tetragonal Al2Nb2Ti (P4/mbm, #127), neutral hydrogen interstitial, 30-atom cell, from the pure elements / HSE (remark: doubtful: it includes the strain energy of another functional's geometry) / energy of formation -1.08 eV
rhombohedral CCrN4Ti4 (R3m, #160), neutral carbon vacancy, 40-atom cell, from the pure elements / GGA-PBEsol / energy of formation 1.12 eV
CaW2B6 (Immm), neutral N interstitial, 27-atom cell, from the pure elements / HSE (remark: doubtful: it includes the strain energy of another functional's geometry) / energy of formation 1.43 eV
rhombohedral C2NbTa (R-3m, #166), neutral tantalum on the niobium site, 32-atom cell, from the pure elements / LAK (remark: doubtful: it includes the strain energy of another functional's geometry) / energy of formation -0.09 eV
monoclinic AuBaLaTe3 (P2_1/m, #11), neutral gold on the tellurium site (next to 1 Au), 24-atom cell, from the pure elements / PET-OMat-S (machine-learned potential) / energy of formation 1.93 eV
orthorhombic BaGa2Ge2 (Cmcm, #63), neutral interstitial germanium, 30-atom cell, from the pure elements / GGA-PBEsol / energy of formation 1.53 eV
trigonal HgS2TeZn2 (P3m1, #156), neutral sulfur on the mercury site, 24-atom cell, from the pure elements / HSE (remark: doubtful: it includes the strain energy of another functional's geometry) / energy of formation 3.14 eV
orthorhombic Si8Ta2TiZr (Amm2, #38), neutral silicon vacancy (next to 4 Si, 2 Ta and 2 Ti), 36-atom cell, from the pure elements / PET-OMat-S (machine-learned potential) / energy of formation 0.86 eV
Sc10Ge4N3 (I4/mmm), neutral N vacancy (site 1 of 2), 34-atom cell, from the pure elements / r²SCAN / energy of formation 4.88 eV
trigonal AlC2MoNb2 (P3m1, #156), neutral molybdenum vacancy (3-fold site), 48-atom cell, from the pure elements / HSE (remark: doubtful: it includes the strain energy of another functional's geometry) / energy of formation 1.09 eV
monoclinic AgPd3Zn (C2/m, #12), neutral silver vacancy, 30-atom cell, from the pure elements / GGA-PBEsol / energy of formation 1.61 eV
orthorhombic AuBr3Fr4 (Cmmm, #65), neutral bromine on the gold site, 32-atom cell, from the pure elements / PET-MAD-S 1.6 (machine-learned potential) / energy of formation -3.39 eV
tetragonal Al3Cu2Ir (P4/mmm, #123), neutral copper vacancy, 24-atom cell, from the pure elements / rev-vdW-DF2 (remark: doubtful: it includes the strain energy of another functional's geometry) / energy of formation 0.10 eV
CaAu2GaGe (P4/nmm), neutral Au-on-Ge antisite, 30-atom cell, from the pure elements / PET-OMat-S (machine-learned potential) / energy of formation 0.33 eV
Ca2Cu4GaSi3 (P-4m2), neutral Ca vacancy, 30-atom cell, from the pure elements / r²SCAN+SOC / energy of formation 3.80 eV
trigonal BaIrO6Sc (P312, #149), neutral oxygen vacancy, 27-atom cell, from the pure elements / MACE-MPA-0 (machine-learned potential) / energy of formation 1.29 eV
CaPdRhGe2 (I-4m2), neutral Ca interstitial, 25-atom cell, from the pure elements / optB88-vdW (remark: doubtful: it includes the strain energy of another functional's geometry) / energy of formation 3.69 eV
orthorhombic HRbS (Cmcm, #63), neutral interstitial hydrogen, 24-atom cell, from the pure elements / optB88-vdW (remark: doubtful: it includes the strain energy of another functional's geometry) / energy of formation 1.58 eV
tetragonal PdTa (P4/mmm, #123), neutral tantalum vacancy, 32-atom cell, Ta-rich / HSE (remark: doubtful: it includes the strain energy of another functional's geometry) / energy of formation 2.26 eV
HgNO3I (Pnma), neutral Cu interstitial, 48-atom cell, from the pure elements / HSE06+D3(BJ) (remark: doubtful: it includes the strain energy of another functional's geometry) / energy of formation 1.41 eV
monoclinic Mo4S4Se3Te (Cm, #8), neutral interstitial tellurium, 24-atom cell, from the pure elements / r²SCAN+rVV10 (remark: doubtful: it includes the strain energy of another functional's geometry) / energy of formation 3.00 eV
tetragonal Ni2Si2Yb (I4/mmm, #139), neutral silicon vacancy, 25-atom cell, from the pure elements / GGA-PBEsol / energy of formation 3.03 eV
rhombohedral Mg2Pd3Sn2 (R3m, #160), neutral magnesium on the palladium site (site 1 of 3), 28-atom cell, from the pure elements / GGA-PBEsol (remark: doubtful) / energy of formation 1.96 eV
hexagonal Mg3Sr4 (P6/mmm, #191), neutral strontium vacancy (8-fold site), 42-atom cell, Mg-rich / r²SCAN / energy of formation 0.71 eV
triclinic As2Nb5P4Ta (P1, #1), neutral arsenic vacancy (site 1 of 2), 48-atom cell, from the pure elements / SevenNet-0+D3(BJ) (machine-learned potential) / energy of formation 2.87 eV
orthorhombic B3Ga2P5 (Imm2, #44), neutral phosphorus vacancy (next to 3 B), 30-atom cell, from the pure elements / DFT-LDA (remark: doubtful: it includes the strain energy of another functional's geometry) / energy of formation 2.97 eV
cubic AgCu4In (F-43m, #216), neutral copper vacancy, 24-atom cell, from the pure elements / PET-OMat-S (machine-learned potential) / energy of formation 0.73 eV
La3RhIn3Si2 (P31m), neutral In-on-La antisite, 27-atom cell, from the pure elements / r²SCAN+SOC / energy of formation 2.37 eV
tetragonal Ca2CuGe3Pt4 (P-4m2, #115), neutral platinum vacancy (site 3 of 3), 30-atom cell, from the pure elements / HSE (remark: doubtful: it includes the strain energy of another functional's geometry) / energy of formation 1.57 eV
tetragonal B2Co9Si4 (I-42m, #121), neutral cobalt vacancy (12-fold site), 30-atom cell, from the pure elements / r²SCAN / energy of formation 1.51 eV
tetragonal Ge2Mo5V (P-4m2, #115), neutral germanium on the molybdenum site (next to 2 V), 32-atom cell, from the pure elements / DFT-LDA (remark: doubtful: it includes the strain energy of another functional's geometry) / energy of formation 1.73 eV
tetragonal Ca2Cu2Y (P4/mbm, #127), neutral oxygen interstitial, 30-atom cell, from the pure elements / r²SCAN+D3(BJ)-ATM / energy of formation -6.28 eV